Calculated properties

Task: estimate the transition-state theory on HSE06-D3(BJ)//r2SCAN+rVV10 with a CCSD(T) cluster correction result for the etch step (*O)3Si(NH2) + HF(g) + H2O(g) → (*O)3SiF + H2O(g) + NH3(g) (HF replacing NH2, with H2O as the proton's relay) on α-cristobalite SiO2(101) with 4.9 single silanols per nm² (1.63 nm² cell) (remark: r2SCAN+rVV10 missed its lab check on barriers; a higher saddle may lie on the way; a proton is already shared or passed in the adsorbed state; other bonds change too).
Answer: log10 of the rate constant in s⁻¹ for reaction from the adsorbed state at 25 °C -3.0 and log10 of the rate constant in s⁻¹ for reaction from the adsorbed state at 250 °C 3.5